DFT results

compound  system  functional  remark  result
otherwise clean GaN(10-10) containing one Sc in the nearest equivalent top site not bonded to the site  reaction NH3(g) + CH3* → NH2* + CH4(g) (exchange with a surface group; the molecule's H atom bonds to the surface group's C atom, and the rest of the molecule stays on the surface) at a surface Ga atom, a neighbouring N bears H, 1.32 nm² cell  HSE06-D3(BJ)//r²SCAN+rVV10  not checked against measurements  adsorption energy before reaction (negative if bound) -1.60 eV; reaction energy (from the separated reactants to the separated products) -1.09 eV; reaction energy (from the separated reactants to the adsorbed products, before desorption) -1.48 eV; desorption energy of the gaseous product 0.39 eV
monoclinic Ga2O3  point defect W_{Ga}, octahedral Ga site, charge +2, 1 unpaired electron, no free-carrier scattering, 1e20 defects/cm³  HSE06 (partly with r²SCAN force constants) + T-matrix and Boltzmann transport  the same calculation in r2SCAN missed its lab check on dopants that give free carriers; the defect's scattering is probably a little low; leaves out scattering by the defect's spin or reorientation  mean phonon-defect scattering rate (1.5 THz) 4.3 ns⁻¹; mean phonon-defect scattering rate (2 THz) 35 ns⁻¹; mean phonon-defect scattering rate (3 THz) 120 ns⁻¹; mean phonon-defect scattering rate (4 THz) 94 ns⁻¹; mean phonon-defect scattering rate (6 THz) 78 ns⁻¹